Crystal; Space group; System; Functional; Work function φ [eV]
C3Ta2Ti(001) surface; Immm; 14.1 Å film; GGA-PBE; 4.0